We ran r2SCAN+rVV10 on MgGeSe$_3$ (Pm, #6) and found that its K$_0$ is 32 GPa.
When Sc5As4Te (Immm) is calculated with DFT-r2SCAN, the K$_0$ is 86 GPa.
When Pt$_2$B (Pnnm, #58) is calculated with DFT-r2SCAN, the K$_0$ is 241 GPa.
We ran r2SCAN+U on FeCrO3 (Pna21) and found that its K$_0$ is 187 GPa.
When spinel MgCo$_2$O$_4$ is calculated with DFT-r2SCAN, the K$_0$ is 215 GPa.
We ran DFT-r2SCAN on LiCuAl7O14H5 (R3m) and found that its K$_0$ is 170 GPa.
We ran DFT-PBEsol on MgCu$_2$Si$_2$ (I4/mmm, #139) and found that its K$_0$ is 109 GPa.
We ran DFT-r2SCAN on Cu$_5$CoGa$_2$S$_8$ (I$\bar{4}$m2, #119) and found that its K$_0$ is 86 GPa.
When Co$_3$RuB$_5$ (Cmcm, #63) is calculated with DFT-r2SCAN, the K$_0$ is 313 GPa.
When K$_5$Li$_2$Sr$_2$Te$_3$ (P$\bar{3}$m1, #164) is calculated with r2SCAN+rVV10, the K$_0$ is 9 GPa.
When KCoMn$_2$O$_6$ (C2/m, #12) is calculated with r2SCAN+U, the K$_0$ is 71 GPa.
When Ba$_2$Ir$_3$O$_9$ (I23, #197) is calculated with DFT-r2SCAN, the K$_0$ is 86 GPa.